## CaZrO₃ perovskite, (111)-oriented film under 0% biaxial strain, space group P21/c
r²SCAN+rVV10 results
remark: not checked against measurements
mean bond length of Ca: 2.448 Å
shortest bond of Ca: 2.336 Å
effective coordination number of Ca: 6.3
largest displacement of Ca from its ideal site: 0.28 Å
mean bond length of Zr: 2.100 Å
shortest bond of Zr: 2.096 Å

## perovskite CaTiO3 with 5 Sn for Ti in 8 formula units, one quasi-random cell, stress-free, space group P1
r²SCAN+rVV10 results
remark: not checked against measurements
mean bond length of Ca: 2.441 Å
shortest bond of Ca: 2.301 Å
effective coordination number of Ca: 6.9
largest displacement of Ca from its ideal site: 0.36 Å
mean bond length of Ti: 1.958 Å
shortest bond of Ti: 1.874 Å